{"compound": "FePt3Ga", "space_group": "C2/c", "system": "(100) surface plane, 4.4 Å film", "method": "r2SCAN+rVV10", "calculated Eg [eV]": 0.00}
{"compound": "Sb2S3", "space_group": "P21/c", "system": "sheet, 1 layer", "method": "HISS", "calculated Eg [eV]": 3.22, "experimental value": "bulk Sb2S3 (antimonite, Pnma): band gap = 1.7 eV"}
{"compound": "Ba4Au3Zn", "space_group": "Pmm2", "method": "HSE", "calculated Eg [eV]": 0.00}
{"compound": "Ta8Sn", "space_group": "I4/mmm", "system": "(100) surface plane, 19.6 Å film", "method": "HSE", "calculated Eg [eV]": 0.00}
{"compound": "Pd6Zn2B", "space_group": "Fm-3m", "system": "(111) surface, 4.6 Å film", "method": "GGA-PBEsol", "calculated Eg [eV]": 0.00}
{"compound": "CuTeSe", "space_group": "P213", "method": "rev-vdW-DF2", "calculated Eg [eV]": 0.00, "experimental value": "CuTeSe (phase not stated): band gap = 0 eV (a metal, no gap)"}
{"compound": "BiInSb2Se6", "space_group": "Cm", "method": "HSEsol", "calculated Eg [eV]": 0.98}
{"compound": "Mg5Rh4Pd", "space_group": "P4/mmm", "system": "(110) surface plane, 8.8 Å film", "method": "HSE", "calculated Eg [eV]": 0.00}
{"compound": "Na2CrO4", "space_group": "I-42m", "system": "(100) surface plane, 11.0 Å film", "method": "HSE", "calculated Eg [eV]": 4.37}
{"compound": "BaIr4Si4", "space_group": "I4/m", "system": "(001) surface plane, 8.2 Å film", "method": "HSE", "calculated Eg [eV]": 0.00}
{"compound": "CaLaCuTe3", "space_group": "P21/m", "system": "(010) surface plane, 8.6 Å film", "method": "HSEsol", "calculated Eg [eV]": 2.01}
{"compound": "InCu3Au4Sn4", "space_group": "C2/m", "system": "(100) surface, 19.9 Å film", "method": "r²SCAN", "calculated Eg [eV]": 0.00}
{"compound": "K4ThO4", "space_group": "C2/m", "system": "(010) surface plane, 5.6 Å film", "method": "HSEsol+SOC", "calculated Eg [eV]": 1.48}
{"compound": "Mn2ZnC", "system": "(11-20) film, about 8 Å thick (on the ordered crystal's own axes), with Cr for the outermost Mn", "method": "HSE", "calculated Eg [eV]": 0.00}
{"compound": "LaRuNiGa2", "space_group": "P4/nmm", "system": "(100) surface plane, 4.3 Å film", "method": "HSE", "calculated Eg [eV]": 0.00}
{"compound": "CuAgZnSnS4", "space_group": "P21", "method": "r2SCAN+SOC", "calculated Eg [eV]": 0.19, "experimental value": "CuAgZnSnS4 (phase not stated): band gap = 1.4 eV"}